Calculated properties

Crystal; Symmetry; Theory; Result
In₆AsSb₅; P3m1, no. 156; r2SCAN; "lattice constant a 4.588 Å; lattice constant c 22.46 Å"
WMoTe₄; Pm, no. 6; PBE+D3(BJ); "lattice constant a 6.291 Å; lattice constant b 3.475 Å; lattice constant c 13.35 Å; density 9.011 g/cm³; mean distance to the nearest neighbour 2.732 Å; β of the conventional cell 93.89 °"